Calculated properties

Formula, Space group, Theory, Result
CsCdIBr2, "P4/mmm, no. 123", DFT (r2SCAN), volume 36.9 Å³/atom
Sc4TiO8, "Amm2, no. 38", DFT (r2SCAN), shear modulus 59 GPa; Young's modulus 158 GPa
ScSe2, "C2/m, no. 12", "derived from AMSET without the carriers' screening of phonons (r2SCAN's bands fitted to HSE06's, with spin-orbit coupling), and from the phonons' Boltzmann equation (r2SCAN)", peak figure of merit with electrons at 900 K for the lattice scaled from 300 K 0.47
Cs2SnF6, P-3m1, G0W0 with spin-orbit coupling, calculated band gap 10.36 eV